First-principles data

Calculations on bismuth indium sulfide (Bi$_{4}$InS$_{7}$) (Cm, no. 8) with r2SCAN+rVV10 yield a transport spin polarization (negative if minority spins dominate) of 0.00 %, an rms electron velocity at the Fermi level of 3.38 10⁵ m/s, a ħω_p (minimum over directions) of 1.57 eV, a resistivity–MFP product of 39.4 10⁻¹⁶ Ω m², a ρλ figure of merit along the optimum axis of 30.1 10⁻¹⁶ Ω m² and a resistivity–mean free path product along the least favorable axis of 66.7 10⁻¹⁶ Ω m². With r2SCAN+U, we obtain for K8Ba7Cu8O15 (Pm) an atomic volume of 19.6 Å^3/atom.